Computed values

Langmuir–Hinshelwood step CH* + O* → C* + OH* on Mo(111) by RPBE//rev-vdW-DF2 => activation barrier with respect to the separately adsorbed reactants 0.71 eV